wurtzite GaN, Ni at an interstitial site (Niᵢ), charge +1, spin 1/2, about Cs symmetry, nucleus: Ga with 4 N at 1.90 to 2.10 Å and 1 Ni at 2.31 Å, 2.31 Å from the atom with the most spin, mean of 2 alike; DD-PBE0 on HSE06 geometries (remark: the isotropic part lacks core polarization); isotropic ⁶⁹Ga hyperfine coupling a -33.8 MHz; axial ⁶⁹Ga hyperfine coupling b (A∥ = a + 2b) 2.98 MHz